anatase TiO2 with 2 Sc for Ti and 1 O vacancy in 24 formula units, lowest arrangement found, stress-free, space group Pmm2, the ideal anatase cell's axes a ≤ b by PBEsol on r²SCAN+rVV10 geometries (remark: not checked against measurements) -> average BEC of Ti along a 6.42 e, avg. Ti Born effective charge (BEC, bb component) 6.17 e, mean titanium Born dynamical charge along c 5.57 e, average BEC of Sc along a 4.76 e, avg. Sc Born effective charge (BEC, bb component) 3.48 e, mean scandium Born dynamical charge along c 4.22 e
Hf-doped rutile TiO2 (1 Hf replacing Ti in 16 formula units), stress-free, space group Fmmm, the ideal rutile cell's axes a ≤ b by PBEsol on r²SCAN+rVV10 geometries (remark: not checked against measurements) -> average BEC of Ti along a 6.24 e, avg. Ti Born effective charge (BEC, bb component) 6.24 e, mean titanium Born dynamical charge along c 7.57 e, average BEC of Hf along a 5.98 e, avg. Hf Born effective charge (BEC, bb component) 5.98 e, mean hafnium Born dynamical charge along c 7.10 e
rutile modification of TiO2, (110) film strained 50% of the way to the lattice of IrO2, space group Cmm2, the ideal rutile cell's axes a ≤ b by PBEsol on r²SCAN+rVV10 geometries (remark: not checked against measurements) -> average BEC of Ti along a 6.37 e, avg. Ti Born effective charge (BEC, bb component) 6.37 e, mean titanium Born dynamical charge along c 7.11 e, average BEC of O along a -3.19 e, avg. O Born effective charge (BEC, bb component) -3.19 e, mean oxygen Born dynamical charge along c -3.55 e
rutile TiO2 with 1 Zn for Ti and 2 Sb for Ti in 8 formula units, lowest arrangement found, stress-free, space group Imm2, the ideal rutile cell's axes a ≤ b by PBEsol on r²SCAN+rVV10 geometries (remark: not checked against measurements) -> average BEC of Ti along a 5.61 e, avg. Ti Born effective charge (BEC, bb component) 5.61 e, mean titanium Born dynamical charge along c 6.50 e, average BEC of Sb along a 5.55 e, avg. Sb Born effective charge (BEC, bb component) 5.55 e, mean antimony Born dynamical charge along c 5.50 e
rutile cell of 8 TiO2 formula units with 2 Ti replaced with La and 1 O atom removed, lowest-energy configuration found, (110) film epitaxially strained to SnO2, space group P1, axes of the ideal rutile cell with a ≤ b by PBEsol on r²SCAN+rVV10 geometries (remark: not checked against measurements; the rutile cell is probably only metastable; the rutile cell is partly reconstructed; for one orientation of the dopants) -> average BEC of Ti along a 4.63 e, avg. Ti Born effective charge (BEC, bb component) 4.78 e, mean titanium Born dynamical charge along c 5.21 e, average BEC of La along a 4.24 e, avg. La Born effective charge (BEC, bb component) 4.33 e, mean lanthanum Born dynamical charge along c 4.75 e
rutile modification of TiO2, (101) film at -1% biaxial strain, space group P21/c, the ideal rutile cell's axes by PBEsol on r²SCAN+rVV10 geometries (remark: not checked against measurements) -> average BEC of Ti along a 6.39 e, avg. Ti Born effective charge (BEC, bb component) 6.34 e, mean titanium Born dynamical charge along c 7.60 e, average BEC of O along a -3.20 e, avg. O Born effective charge (BEC, bb component) -3.17 e, mean oxygen Born dynamical charge along c -3.80 e
perovskite-type BaTiO3 in which calcium replaces 7 of the barium atoms in 8 formula units, single SQS, zero stress, space group Pm, pseudocubic axes a ≤ b ≤ c by PBEsol on r²SCAN+rVV10 geometries (remark: not checked against measurements) -> average BEC of Ti along a 6.67 e, avg. Ti Born effective charge (BEC, bb component) 6.05 e, mean titanium Born dynamical charge along c 6.16 e, average BEC of O along a -3.07 e, avg. O Born effective charge (BEC, bb component) -2.87 e, mean oxygen Born dynamical charge along c -2.92 e
rutile cell of 8 TiO2 formula units with 2 Ti replaced with Sc and 1 O atom removed, lowest-energy ordering sampled, (001) thin film, biaxial misfit strain of -2%, Imm2 structure, undistorted rutile axes labeled so that a ≤ b by PBEsol on r²SCAN+rVV10 geometries (remark: not checked against measurements) -> average BEC of Ti along a 5.46 e, avg. Ti Born effective charge (BEC, bb component) 5.46 e, mean titanium Born dynamical charge along c 6.16 e, average BEC of Sc along a 4.28 e, avg. Sc Born effective charge (BEC, bb component) 4.28 e, mean scandium Born dynamical charge along c 4.89 e
rutile modification of TiO2, (100) film strained 50% of the way to the lattice of WO2, space group Pnnm, the ideal rutile cell's axes by PBEsol on r²SCAN+rVV10 geometries (remark: not checked against measurements; its symmetry isn't settled) -> average BEC of Ti along a 5.86 e, avg. Ti Born effective charge (BEC, bb component) 6.21 e, mean titanium Born dynamical charge along c 7.71 e, average BEC of O along a -2.93 e, avg. O Born effective charge (BEC, bb component) -3.11 e, mean oxygen Born dynamical charge along c -3.85 e
Ba-doped, O-deficient anatase TiO2 (1 Ba_Ti + 1 V_O in 8 f.u.), configuration: lowest energy found, stress: zero, space group: Cm, axes: ideal anatase with a ≤ b by PBEsol on r²SCAN+rVV10 geometries (remark: not checked against measurements; the anatase cell is probably only metastable; the anatase cell is partly reconstructed; functionals give different space groups) -> average BEC of Ti along a 6.25 e, avg. Ti Born effective charge (BEC, bb component) 5.21 e, mean titanium Born dynamical charge along c 5.27 e, average BEC of Ba along a 2.85 e, avg. Ba Born effective charge (BEC, bb component) 2.67 e, mean barium Born dynamical charge along c 3.13 e
anatase TiO2 supercell of 8 formula units with 1 Sb substituting for Ti and 1 N for O, configuration: lowest energy found, stress: zero, space group: Cm, axes: ideal anatase with a ≤ b by PBEsol on r²SCAN+rVV10 geometries (remark: not checked against measurements) -> average BEC of Ti along a 6.17 e, avg. Ti Born effective charge (BEC, bb component) 6.27 e, mean titanium Born dynamical charge along c 5.63 e, average BEC of Sb along a 5.46 e, avg. Sb Born effective charge (BEC, bb component) 5.70 e, mean antimony Born dynamical charge along c 5.32 e
TiO2 in the rutile structure with Al on 1 of the Ti sites and H on 1 of the interstitial sites in 16 formula units, stress-free P1 cell, most stable atomic arrangement found, axes from the ideal rutile unit cell (a ≤ b) by PBEsol on r²SCAN+rVV10 geometries (remark: not checked against measurements; the rutile cell can't hold a distortion that may lower it) -> average BEC of Ti along a 5.87 e, avg. Ti Born effective charge (BEC, bb component) 6.02 e, mean titanium Born dynamical charge along c 7.30 e, average BEC of Al along a 3.77 e, avg. Al Born effective charge (BEC, bb component) 3.75 e, mean aluminum Born dynamical charge along c 3.88 e